glassy 72.2SiO$_2$·27.8Na$_2$O
functional: r2SCAN+rVV10
remark: a learned potential made the glass; this method failed its lab check; its conductivities tend to be low
Allen-Feldman thermal conductivity (100 K): 0.447 W/(m K)
Allen-Feldman thermal conductivity (150 K): 0.592 W/(m K)
Allen-Feldman thermal conductivity (200 K): 0.686 W/(m K)
Allen-Feldman thermal conductivity (250 K): 0.752 W/(m K)
Allen-Feldman thermal conductivity (400 K): 0.866 W/(m K)
Allen-Feldman thermal conductivity (500 K): 0.907 W/(m K)

glassy (La$_2$O$_3$)$_{0.361}$(TeO$_2$)$_{0.639}$
functional: r2SCAN+rVV10
remark: a learned potential made the glass; this method failed its lab check; its conductivities tend to be low
Allen-Feldman thermal conductivity (100 K): 0.326 W/(m K)
Allen-Feldman thermal conductivity (150 K): 0.412 W/(m K)
Allen-Feldman thermal conductivity (200 K): 0.468 W/(m K)
Allen-Feldman thermal conductivity (250 K): 0.506 W/(m K)
Allen-Feldman thermal conductivity (400 K): 0.563 W/(m K)
Allen-Feldman thermal conductivity (500 K): 0.581 W/(m K)

glassy (Al$_2$O$_3$)$_{0.426}$(SiO$_2$)$_{0.368}$(TiO$_2$)$_{0.162}$(La$_2$O$_3$)$_{0.044}$
functional: r2SCAN+rVV10
remark: a learned potential made the glass; this method failed its lab check; its conductivities tend to be low
Allen-Feldman thermal conductivity (100 K): 0.466 W/(m K)
Allen-Feldman thermal conductivity (150 K): 0.701 W/(m K)
Allen-Feldman thermal conductivity (200 K): 0.877 W/(m K)
Allen-Feldman thermal conductivity (250 K): 1.01 W/(m K)
Allen-Feldman thermal conductivity (400 K): 1.22 W/(m K)
Allen-Feldman thermal conductivity (500 K): 1.30 W/(m K)

glassy (TiO$_2$)$_{0.889}$(Nb$_2$O$_5$)$_{0.111}$
functional: r2SCAN+rVV10
remark: a learned potential made the glass; this method failed its lab check; its conductivities tend to be low
Allen-Feldman thermal conductivity (100 K): 0.513 W/(m K)
Allen-Feldman thermal conductivity (150 K): 0.750 W/(m K)
Allen-Feldman thermal conductivity (200 K): 0.922 W/(m K)
Allen-Feldman thermal conductivity (250 K): 1.05 W/(m K)
Allen-Feldman thermal conductivity (400 K): 1.25 W/(m K)
Allen-Feldman thermal conductivity (500 K): 1.31 W/(m K)